Computed values

With PET-OMat-S (machine-learned potential), we obtain for monoclinic NiCo2As2Cl2 (Cm, no. 8) (applied [010]–[001] shear of +2.25%) a strain energy Es of 0.632 meV per atom and a shearing stress of 0.514 GPa.

With GGA-PBE, we obtain for tetragonal HgSWO6 (P-421m, no. 113) (remark: doubtful) an effective mass of electrons of 1.84 mₑ.

With LDA, we obtain for trigonal VMoSSeTe2 (P3m1, no. 156) (P = 1 GPa) a net magnetic moment μ of 0.11 μB/atom.

Calculations on monoclinic ordered Ga0.75Al0.25P0.25Sb0.75 (Cm, no. 8) with PET-OMAD-S (machine-learned potential) yield a V/N of 26.3 Å³ per atom.

With LDA, we obtain for monoclinic ordered Hg0.25Zn0.75Se0.25S0.25Te0.5 (Cm, no. 8) an effective mass of electrons of 0.06 mₑ.

With GFN1-xTB (tight binding), we obtain for rhombohedral ordered GaP0.8As0.2 (R3m, no. 160) (remark: without LO-TO splitting) an ω_max(Γ) of 340 cm⁻¹.

Calculations on Li2TaNbO6 (R3) (+2.4% uniaxial strain along [0001]) with MACE-MPA-0 (machine-learned potential) yield a V/N of 11.1 Å³ per atom.

With CHGNet 0.3.0 (machine-learned potential), we obtain for trigonal TiMoCN (P3m1, no. 156) (uniaxial strain ε = -0.5% along [1-100]) a V/N of 10.3 Å³ per atom.

With LDA, we obtain for rutile SnO2 (initial structure: rutile) a calculated bandgap energy of 0.60 eV. When SnO2 (P42/mnm) is measured, the band gap is 3.54 eV.

Calculations on monoclinic InGaO3 (C2/m, no. 12) (uniaxial strain ε = -1% along [010]) with GGA-PBEsol yield a calculated bandgap energy of 1.67 eV. As measured, unstrained InGaO3 (β-Ga2O3 type, C2/m) has a band gap of 3.3 eV (approximate).

With GGA-PBE, we obtain for tetragonal PdPtGe2 (P4mm, no. 99) (initially P4mm) a V/N of 16.5 Å³ per atom.

With r²SCAN, we obtain for rhombohedral KMn2O3 (R-3m, no. 166) a max. atomic spin moment ms of 4.420 μ_B.